Calculated properties

crystal	symmetry	case	theory	remark	net spin moment [μB per atom]
trigonal TlCrVI₆ (112̄0)	No. 149	3.5 Å slab	LDA+U+SOC	-	0.67
UO₂Br	-	2D slab	optB86b-vdW+U+SOC	-	0.19
tetragonal Ti₃VFe₄ (110)	No. 123	4.1 Å slab	DFT (PBEsol)	doubtful	0.08
CoNi3Cu2	P4mm	-	LDA+SOC	-	0.46
hexagonal VSe₂	No. 194	2D slab, 4L	HSE06+D3(BJ)	-	0.35
VMn5Ga4	P4/mmm	(110) surface, 6.0 Å film	DFT-LDA	doubtful	1.16
Fe3B2	P4/mbm	-	r2SCAN meta-GGA	-	1.45
orthorhombic Mn₂FePtNi₄	No. 65	-	PBEsol+SOC	-	1.60
HfVO4	C2/m	-	HSE06 hybrid DFT	-	0.17
MnTeMoO6	P21212	sheet, 1 layer	r²SCAN+rVV10	not the ground state	0.56
tetragonal Fe₈Pt	No. 139	-	HSE06 hybrid DFT	-	2.58
trigonal NiAgCu₄ (101̄0)	No. 164	4.5 Å slab	DFT (PBEsol)	-	0.06
tetragonal FeCoPt₄Ni₄ (110)	No. 99	5.6 Å slab	DFT (PBEsol)	-	0.91
tetragonal VZnGa₂ (100)	No. 119	5.4 Å slab	DFT (PBEsol)	-	0.45
hexagonal MnNiSn	No. 194	-	DFT-LDA	-	1.21
orthorhombic Al₂VO₅ (001)	No. 63	14.3 Å slab	vdW-DF-cx	-	0.12